{"formula": "VMo2Si6", "sg": "C222", "xc": "r2SCAN", "electrons per atom (filled shells, V 3d)": 4.3, "band centre from the Fermi level (filled shells, V 3d) [eV]": -2.07, "electrons per atom (filled shells, Mo 4d)": 5.7, "band centre from the Fermi level (filled shells, Mo 4d) [eV]": -3.27, "electrons per atom (filled shells, Si 3p)": 2.7, "band centre from the Fermi level (filled shells, Si 3p) [eV]": -5.01}
{"formula": "RbAgHCl₃", "sg": "C2/m", "xc": "r2SCAN+rVV10", "electron effective mass [m_e]": 0.71}
{"formula": "BaCa₃Mg₈", "sg": "R3m", "xc": "r2SCAN", "reflectance (450 nm) [%]": 52, "reflectance (550 nm) [%]": 76, "reflectance (633 nm) [%]": 82, "reflectance (650 nm) [%]": 82}
{"formula": "Mn₂GaO₄", "sg": "P4₁22", "xc": "r2SCAN+U", "volume [Å³/atom]": 11.0}
{"formula": "RbIrS₂", "sg": "R3m", "xc": "r2SCAN shifted to the HSE06 gap", "refractive index at 589 nm (across c)": 3.18, "refractive index at 589 nm (along c)": 2.54}
{"formula": "C₁₆H₁₂CdN₆S₄", "sg": "P2₁/c", "xc": "r2SCAN+rVV10", "volume [Å³/atom]": 12.4}
{"formula": "CaAuInGa", "sg": "Amm2", "xc": "r2SCAN", "formation energy [eV/atom]": -0.61}
{"formula": "Ti₄C", "sg": "R3̄m", "xc": "r2SCAN", "magnetic moment [μB/atom]": 0.00}